With TM, we obtain for Ba2Pd6BAs (R-3m) a DOS within ~0.4 eV of E_F of 0.517 states/eV per atom.
With vdW-DF3-opt1, we obtain for Pd at the Au position in Y5Ru2Au (Fmmm) (1 in 4) a DOS within ~0.4 eV of E_F of 0.800 states/eV per atom.
Calculations on mitrofanovite Pt3Te4 (R-3m) with optB88-vdW yield a DOS within ~0.4 eV of E_F of 0.371 states/eV per atom.
With r²SCAN, we obtain for Ni substituting for Cr (site 2 of 3) in Cr5B6 (Cmmm) (1 in 20) a DOS within ~0.4 eV of E_F of 0.591 states/eV per atom.
With LDA, we obtain for Y8TeSeS8 (P-1) a DOS within ~0.4 eV of E_F of 0.371 states/eV per atom.
With LDA, we obtain for Sc2ZrGa2 (P4/mbm) a DOS within ~0.4 eV of E_F of 1.144 states/eV per atom.
Calculations on SrMgPd5P2 (P4/mmm) with HSE yield a DOS within ~0.4 eV of E_F of 0.221 states/eV per atom.
Calculations on a neutral Mn-on-Co antisite in V3Mn2Co (P4/mmm) (24-atom cell) with GGA-PBEsol yield a DOS within ~0.4 eV of E_F of 0.741 states/eV per atom, a spin polarisation in the vicinity of the Fermi level of 22.70 %, a net μ_spin per cell of 4.443 μB and a max. atomic spin moment m_s of 1.077 μB.
Calculations on Ge at the As position (next to 1 Ga and 3 In) in In5GaN4As2 (P1) (1 in 4) with r²SCAN+rVV10 yield a DOS within ~0.4 eV of E_F of 0.067 states/eV per atom.
Calculations on Mn at the Cu position (6-fold site) in AuBe5-type GdCu5 (1 in 20) with r²SCAN yield a DOS within ~0.4 eV of E_F of 0.444 states/eV per atom, a spin polarisation in the vicinity of the Fermi level of -4.85 %, a net μ_spin per cell of 33.09 μB and a max. atomic spin moment m_s of 6.845 μB.
Calculations on a neutral Y vacancy in YGeBi (Cmcm) (30-atom cell) with LDA yield a DOS within ~0.4 eV of E_F of 0.404 states/eV per atom.
With AM05, we obtain for Ba at the Ca position (site 3 of 5) in SrCa11 (P4/mmm) (1 in 22) a DOS within ~0.4 eV of E_F of 1.166 states/eV per atom.